First-principles data

According to HSEsol, IrRuCuAl (space group F-43m) has a DOS near E_F (about ±0.2 eV) of 0.903 states/eV per atom and an average Fermi velocity of 4.282 10⁵ m/s.

According to HSE, orthorhombic Zn4Si (space group Cmmm, no. 65) has a DOS near E_F (about ±0.2 eV) of 0.257 states/eV per atom.